DFT results

LDA predicts that the (100) surface of PdNi4 [C2/m] (7.2 Å film) has an electronic DOS in a window of about ±0.2 eV centered on the Fermi energy of 1.815 states/eV per atom, an electron spin polarization in an energy window around E_F of -79.08 % and a maximum spin magnetic moment on a single atom of 0.739 μ_B.